Q: What does HSE06-D3(BJ)//r²SCAN+rVV10 give for the reaction Ge2H6 → Ge2H5* + H* (with the H going to the surface's O) on a-HfO2 slab with 6.7 surface OH per nm² (1.19 nm² cell) (remark: r2SCAN+rVV10 missed its lab check on barriers; one patch of a glass that a learned potential made; other bonds change too)?
A: The activation barrier (from the adsorbed state) is 0.66 eV and the transition-state energy (relative to the separated reactants) is -0.16 eV.

Task: estimate the transition-state theory on rev-vdW-DF2//r²SCAN+rVV10 result for the reaction C4H10O3P* + H* → C4H10 + HO3P* at a full inhibitor layer of butylphosphonic acid (bound by BuPO3H2 + OH* → PC4H10O3* + H2O; 1.4 per nm²) on OH-terminated a-WO3 (4.1 OH/nm²) as a model for tungsten native oxide (1.46 nm² cell) (remark: r2SCAN+rVV10 missed its lab check on layers' densities and losses; a lower path may exist; one patch of a glass that a learned potential made; other bonds change too; with estimated vibrations).
Answer: log10 of the net rate per site in s⁻¹, ignoring competing reactions (150 °C) -18.4, log10 of the net rate per site in s⁻¹, ignoring competing reactions (250 °C) -12.4, log10 of the net rate per site in s⁻¹, ignoring competing reactions (350 °C) -8.4 and log10 of the net rate per site in s⁻¹, ignoring competing reactions (450 °C) -5.4

Task: estimate the r²SCAN+rVV10 result for the reaction MoO2Cl2 → MoO2Cl* + Cl* at a full inhibitor layer of butanal (bound by butanal → C4H7O* + ½ H2; 3.8 per nm²) on bare Ru(0001) (1.57 nm² cell) (remark: not checked against measurements).
Answer: reaction energy (from the separated reactants to the adsorbed products) -1.47 eV

Task: estimate the HSE06-D3(BJ)//r²SCAN+rVV10 result for H2 adsorbed on amorphous Al2O3 with 7.2 OH per nm², carrying the product of O-H* + Ru(C6H6)(chd) → O-Ru(C6H6)(chd·H)* (1.11 nm² cell) (remark: not checked against measurements; one patch of a glass that a learned potential made; the slab has a lower form).
Answer: molecular adsorption energy (negative if bound) -0.14 eV

Q: What does optB88-vdW//r²SCAN+rVV10 give for the reaction Mo(PhEt)2 → Mo(PhEt)* + PhEt (Mo(PhEt)2 = bis(ethylbenzene)molybdenum) on amorphous SiO2 with 4.1 Si-CH3 groups/nm² (1.45 nm² cell) (remark: r2SCAN+rVV10 missed its lab check on barriers; a higher saddle may lie on the way; a lower path may exist; an unconfirmed saddle; may include the release of crowding strain; one patch of a glass that a learned potential made; the slab may have a lower form)?
A: The activation barrier (from the adsorbed state) is 1.66 eV and the transition-state energy (relative to the separated reactants) is 0.70 eV.

Q: What does transition-state theory on rev-vdW-DF2//r²SCAN+rVV10 give for the reaction [C4H9S]* + Cu(hfac)2 → hfac* + [C4H9S]Cu(hfac)* (Cu(hfac)2 = bis(hexafluoroacetylacetonato)copper) at a full inhibitor layer of butanethiol (bound by BuSH → C4H9S* + ½ H2; 6.1 per nm²) on clean (111) facet of Cu (1.48 nm² cell, gas at 10 Pa) (remark: not checked against measurements; a higher saddle may lie on the way; a product has no bond to the surface, and might desorb; a surface atom is drawn up, over an unknown barrier; an inhibitor lifts off the surface, over an unknown barrier; from a constrained structure, not a true saddle; includes a rearrangement of the surface; the top may be a constrained point on the way into the layer; with estimated vibrations)?
A: The log10 of the reverse rate constant in s⁻¹ (250 °C) is 2.3.

Q: What does rev-vdW-DF2//r²SCAN+rVV10 give for the reaction [C11H19O2]* + Ru(EtCp)2 → EtCp* + [C11H19O2]Ru(EtCp)* (Ru(EtCp)2 = bis(ethylcyclopentadienyl)ruthenium) at a full inhibitor layer of 2,2,6,6-tetramethyl-3,5-heptanedione (enol) (bound by Hthd → C11H19O2* + ½ H2; 1.7 per nm²) on pristine TiN(100) (1.78 nm² cell) (remark: not checked against measurements; from a constrained structure, not a true saddle; its electronic state is in doubt)?
A: The transition-state energy (relative to the separated reactants) is 5.89 eV and the activation barrier (from the adsorbed state) is 6.51 eV.

Q: What does transition-state theory on r²SCAN+rVV10 give for H2O adsorbed on a full inhibitor layer of butyltrihydroxysilane (bound by Si(nBu)(OH)3 → SiC4H11O3* + ½ H2; 5.4 per nm²) on bare W(110) (1.48 nm² cell) (remark: this method missed its lab check on layers' densities and losses; includes a rearrangement of the surface)?
A: The Arrhenius activation energy of molecular desorption (250 °C) is 0.49 eV, the log10 of the prefactor of molecular desorption in s⁻¹ (250 °C) is 16.9, the log10 of the rate constant of molecular desorption in s⁻¹ (150 °C) is 11.0, the log10 of the rate constant of molecular desorption in s⁻¹ (250 °C) is 12.2 and the log10 of the rate constant of molecular desorption in s⁻¹ (350 °C) is 12.9.

Q: What does HSE06-D3(BJ)//r²SCAN+rVV10 give for the reaction O-H* + MoF6 → O-MoF5* + HF (with that O pulled off the surface in the product's settled form) on hydroxylated wurtzite ZnO(0001) (5.6 bridging OH/nm²) (1.08 nm² cell) (remark: r2SCAN+rVV10 missed its lab check on barriers; includes a rearrangement of the surface; the polar slab has an unscreened field; the saddle may be that of another motion)?
A: The activation barrier (from the adsorbed state) is 1.03 eV.

Task: estimate the r²SCAN+rVV10 result for the reaction O-H* + MoO2Br2 → O-MoOBr2(OH)* on disordered RuO2 layer on Ru(0001), with 3.8 OH per nm² (a model of ruthenium's native oxide) (1.57 nm² cell) (remark: a structure isn't fully relaxed; one patch of a glass that a learned potential made; other bonds change too).
Answer: Bader charge of the reacting H atom at the transition state 0.65 e and Bader charge of the reacting Mo atom at the transition state 2.50 e

Q: What does transition-state theory on ωB97M-V//r²SCAN+rVV10 give for the reaction [C5H7O2]* + Zr(NMe2)4 → NMe2* + [C5H7O2]Zr(NMe2)3* (Zr(NMe2)4 = tetrakis(dimethylamido)zirconium) at a full inhibitor layer of acetylacetone (enol) (bound by Hacac + OH* → C5H7O2* + H2O; 3.0 per nm²) on hydroxylated m-ZrO2(-111) slab carrying 4.5 bridging OH per nm² (1.33 nm² cell, gas at 10 Pa) (remark: not checked against measurements; a higher saddle may lie on the way; an unconfirmed saddle; other bonds change too; the product can fall back, so it assumes a further step that takes 1 s; with estimated vibrations)?
A: The log10 of the net rate per site in s⁻¹, ignoring competing reactions (150 °C) is -40.6, the log10 of the net rate per site in s⁻¹, ignoring competing reactions (250 °C) is -36.9 and the log10 of the net rate per site in s⁻¹, ignoring competing reactions (350 °C) is -34.4.

Q: What does optB88-vdW//r²SCAN+rVV10 give for H2O adsorbed on a full inhibitor layer of butanoic acid (bound by nPrCOOH + NH2* → C4H7O2* + NH3; 4.3 per nm²) on amorphous Si3N4 with surface densities of 4.3 NH2 and 4.3 NH per nm² (1.16 nm² cell) (remark: r2SCAN+rVV10 missed its lab check on layers' densities and losses; one patch of a glass that a learned potential made; the slab has a lower form)?
A: The molecular adsorption energy (negative if bound) is -0.63 eV.